We ran PBEsol on tetragonal Co4Si (I4/m) (-1.5% [001] uniaxial strain) and found that its magnetic moment per atom is 0.8 μB per atom. When tetragonal CsKH2I4 (I422) (P = 1 GPa) is calculated with HSE06+BSE, the E_B of the lowest-lying direct exciton is 0.685 eV, the E_X (lowest bright state) is 4.029 eV and the BSE refractive index at 589 nm is 2.168. We ran WC on GeSi2 (P-3m1) (at 1.5 GPa) and found that its computed minimum direct band gap is 1.240 eV. We ran PET-OMat-S (machine-learned potential) on orthorhombic Cs2V2Br5Cl (Amm2) (remark: not the ground state) and found that its heat of formation is -1.4 eV/atom. When tetragonal cesium aluminate (CsAlO2) (I-42d) (with the lattice vectors of RbAlO2) is calculated with HSE06, the computed bandgap is 6.8 eV. We ran PBEsol on rhombohedral K2BaMoWO8 (R3m) and found that its volume per atom is 17 Å³/atom. We ran HISS on orthorhombic TaNbBi2O10 (Amm2) and found that its wavenumber of the lowest-lying optical phonon at the Brillouin zone centre (negative if imaginary) is 50.11 cm⁻¹. When tetragonal MgNb2Ni3 (P4/mmm) ((001) biaxial strain, ε = -1.6%) is calculated with PBEsol (remark: without LO-TO splitting), the top zone-centre optical mode is 293 cm⁻¹. When SnGe5S2Te4 (Cm) (+1% uniaxial strain along [100]) is calculated with r2SCAN, the elastic strain energy is 0.318 meV per atom and the uniaxial tensile stress (negative in compression) is 0.375 GPa. We ran HSE06 on rhombohedral InGa2Zn (R-3m) (with the lattice vectors of InGa2Al) and found that its electronic DOS in a window of about ±0.2 eV centered on the Fermi energy is 0.364 states/eV per atom and its average v_F is 13.19 10⁵ m/s. We ran PBEsol on monoclinic CuAlGaS3Br (Cm) (+3% [001]/[010] shear strain) (remark: without LO-TO splitting) and found that its top zone-centre optical mode is 449 cm⁻¹. We ran PET-OMAD-S (machine-learned potential) on monoclinic GaAl3As2PSb (Pm) (+1% biaxial strain in (001), no Poisson relaxation) and found that its elastic strain energy is 2.237 meV per atom and its average in-plane stress (tensile positive) is 1.487 GPa. We ran PBEsol on trigonal W2Si (P-3m1) and found that its heat of formation is 0.1 eV/atom. We ran mBJ on tetragonal Sc7GaN8 (I4/mmm) and found that its computed bandgap is 1.2 eV. When rhombohedral CdZn6S7 (R3m) is calculated with PET-OMAD-S (machine-learned potential), the c44 is 25.91 GPa, the Poisson's ratio ν_H in the Hill approximation is 0.318, the speed of sound (longitudinal, polycrystalline) is 5.107 km/s, the v_t (polycrystal) is 2.641 km/s and the Debye temperature from elastic wave velocities is 324.5 K. We ran SevenNet-l3i5 (machine-learned potential) on monoclinic barium thiosilicate (Ba2SiS4) (P21/m) and found that its volume per atom is 28 Å³/atom.